Calculated properties

[rev-vdW-DF2] CH3N(CH2)CH2CH(CH3)O/Ni(111) adsorption system: shortest bond from adsorbate C to surface Ni = 1.97 Å, shortest bond from adsorbate N to surface Ni = 2.02 Å, shortest bond from adsorbate O to surface Ni = 1.95 Å, longest C-N bond length within the adsorbate = 1.49 Å, longest C-C bond length within the adsorbate = 1.53 Å, C-O bond length within the adsorbate = 1.44 Å